{"formula": "Sn2Si5C", "sg": "#111", "xc": "DFT (PBEsol)", "remark": "doubtful: the cell and its end members may not have kept one structure", "energy of mixing from Sn3Si5 and Si5C3 in the P-43m structure [meV/atom]": 222.0}